Calculated properties

We ran r2SCAN on K2Zn5As4 [Cmcm] and found that its net magnetization is 0.0 Bohr magnetons per atom.
When tetragonal B2 Fe2 Y1 [I4/mmm, tetragonal] is calculated with r2SCAN, the bulk modulus is 142 GPa.
When RuGa2 [Fddd] is calculated with r2SCAN, the density is 9.51 g cm⁻³, the signed distance to the hull of all other phases (positive above) is -66 meV atom⁻¹ and the atomisation energy per atom is 4.43 eV atom⁻¹.
When hexagonal Pa1 Sc1 [P-6m2, hexagonal] is calculated with r²SCAN+rVV10, for the best-conducting or the mean polarisation, the E_pl of the lowest plasmon mode (best-conducting or average polarization) is 13.73 eV.
When orthorhombic Ca1 Ga3 O7 Sm1 [Cmm2, orthorhombic] is calculated with r2SCAN (remark: 4f moments left out), the net magnetization is 0.0 Bohr magnetons per atom.
When orthorhombic Er4 Ge1 S2 [Cmcm, orthorhombic] is calculated with r2SCAN, the cell volume per atom is 23 Å³ per atom.
When monoclinic Ca2 La1 O6 Sb1 [P21/c, monoclinic] is calculated with r2SCAN, the calculated E_g (direct) is 4.66 eV.
We ran r²SCAN+U on the (10-10) facet of hexagonal Mg2 O8 Ti3 [P63mc, hexagonal] and found that its surface formation energy is 1.3 J/m^2.
When rhombohedral silicon oxide phosphate [R-3, rhombohedral] is calculated with r²SCAN+rVV10, the maximum acousto-optic figure of merit M_2 for longitudinal waves is 0.65 10⁻¹⁵ s³/kg, the maximum n⁷p²/(ρv) for Brillouin scattering is 61.8 10⁻⁹ m² s/kg, the pressure derivative of the average refractive index (dn/dP) is 3.37 10⁻³ per GPa and the max. stress optical coefficient (SOC) is 2.65 per TPa.
We ran r2SCAN on cubic Au1 In1 Li2 [F-43m, cubic] and found that its net magnetization is 0.0 Bohr magnetons per atom.
When the (0001) facet of trigonal Ge1 O6 Te1 Zn1 [P312, trigonal] is calculated with r2SCAN, the surface formation energy is 0.6 J/m^2.
When orthorhombic Cu1 Na1 S3 Zr1 [Pnma, orthorhombic] is calculated with DD-RSH-CAM with spin-orbit coupling, the calculated DD-RSH-CAM minimum direct gap minus fundamental gap is 0.00 eV.
We ran r²SCAN+D4 on the (10-14) facet of pilsenite (Bi4Te3) [R-3m, rhombohedral] and found that its work function Φ is 4.3 eV.
When the (100) facet of tetragonal Cs3 F5 Pd1 [P4/mbm, tetragonal] is calculated with r²SCAN+rVV10, the ionization potential is 5.1 eV.
We ran r2SCAN on orthorhombic Ca1 O6 Pb1 Ti2 [Amm2, orthorhombic] and found that its density is 5.72 g cm⁻³, its signed distance to the hull of all other phases (positive above) is 13 meV atom⁻¹ and its atomisation energy per atom is 6.11 eV atom⁻¹.
We ran r²SCAN+rVV10 on orthorhombic Mg1 Te3 Zn2 [Imm2, orthorhombic] and found that its shear modulus G is 20 GPa and its modulus of elasticity in tension is 52 GPa.
When orthorhombic Ag2 Fe1 S4 Si1 [Pmn21, orthorhombic] is calculated with r2SCAN, the formation energy from the elements is -0.5 eV atom⁻¹.
We ran r2SCAN on tetragonal Al1 Ru3 Si2 [P4/mmm, tetragonal] and found that its cell volume per atom is 13 Å³ per atom.
When the (100) facet of tetragonal Ag1 Sn1 Te2 [P4/mmm, tetragonal] is calculated with r²SCAN+rVV10, the work function Φ is 4.8 eV.
We ran Boltzmann equation in r²SCAN on orthorhombic magnesium tetraboride [Pnma, orthorhombic] and found that its fractional contribution of intermode tunnelling to κ_ph at room temperature from the phonon Boltzmann equation in r2SCAN is 4.35 %, its lattice thermal conductivity anisotropy ratio κ_max/κ_min at room temperature (BTE, r2SCAN) is 1.68, its minimum over directions of the lattice thermal conductivity κ_l at room temperature from r2SCAN Boltzmann transport is 10.03 W m⁻¹ K⁻¹, its mode-averaged phonon linewidth normalized by frequency at room temperature with the r2SCAN meta-GGA is 1.1 % and its directionally averaged lattice contribution to the thermal conductivity at room temperature (DFT, r2SCAN) is 12.98 W m⁻¹ K⁻¹.
When tetragonal Ca1 F4 Pd1 [I4/mcm, tetragonal] is calculated with r²SCAN+rVV10, the cell volume per atom is 13 Å³ per atom.
When tetragonal Be1 O2 Zn1 [I-42d, tetragonal] is calculated with r2SCAN, the lattice thermal conductivity κ_a at room temperature from r2SCAN BTE calculations is 28.16 W m⁻¹ K⁻¹, the lattice thermal conductivity along the b axis at room temperature (BTE, r2SCAN) is 28.16 W m⁻¹ K⁻¹, the c-axis phonon thermal conductivity κ_ph at room temperature (Boltzmann transport equation, r²SCAN meta-GGA) is 23.44 W m⁻¹ K⁻¹, the cutoff MFP giving half of the total lattice thermal conductivity at room temperature by the BTE with the r2SCAN meta-GGA is 154.5 nm, the average LTC at room temperature excluding isotope scattering, from r2SCAN Boltzmann transport calculations is 28.13 W m⁻¹ K⁻¹ and the τ_4ph⁻¹/τ_tot⁻¹ for heat-carrying modes (r2SCAN-BTE, T = 300 K) is 4.0 %.
When orthorhombic In5 Zn1 Zr6 [Cmmm, orthorhombic] is calculated with r2SCAN, the minimum over directions of the phonon-limited resistivity ρ at room temperature (r2SCAN, with SOC correction if any) is 16.95 μΩ-cm.
We ran HSE06 on monoclinic Al(NO3)3·6H2O [C2/c, monoclinic] and found that its calculated bandgap is 5.8 eV.
We ran r2SCAN on delafossite copper indium oxide [R-3m, rhombohedral] and found that its lattice thermal conductivity κ_a at room temperature from r2SCAN BTE calculations is 26.68 W m⁻¹ K⁻¹, its lattice thermal conductivity along the b axis at room temperature (BTE, r2SCAN) is 26.68 W m⁻¹ K⁻¹, its c-axis phonon thermal conductivity κ_ph at room temperature (Boltzmann transport equation, r²SCAN meta-GGA) is 37.55 W m⁻¹ K⁻¹, its cutoff MFP giving half of the total lattice thermal conductivity at room temperature by the BTE with the r2SCAN meta-GGA is 150.1 nm, its average LTC at room temperature excluding isotope scattering, from r2SCAN Boltzmann transport calculations is 31.08 W m⁻¹ K⁻¹ and its τ_4ph⁻¹/τ_tot⁻¹ for heat-carrying modes (r2SCAN-BTE, T = 300 K) is 9.1 %.
We ran r2SCAN on the (111) facet of cubic Fe7 N2 Pt1 [Fm-3m, cubic] and found that its surface formation energy is 2.0 J/m^2.
We ran r²SCANh on ilmenite-type ZnGeO3 [R-3] and found that its calculated bandgap is 4.3 eV.
When orthorhombic Al1 Ca1 Mg1 [Imma, orthorhombic] is calculated with r2SCAN, the cell volume per atom is 24 Å³ per atom.
When hexagonal Ba1 Be2 O4 Zn1 [P-62c, hexagonal] is calculated with r2SCAN, the net magnetization is 0.0 Bohr magnetons per atom.
When tetragonal Cd2 Mg1 Te4 Zn1 [I-4, tetragonal] is calculated with r2SCAN, the bulk modulus is 42 GPa.
When Th4N [Pm-3m] is calculated with r2SCAN, the bulk modulus is 83 GPa.
When rhombohedral Ag1 Ge1 Li3 [R3m, rhombohedral] is calculated with r²SCAN+rVV10, the net magnetization is 0.0 Bohr magnetons per atom.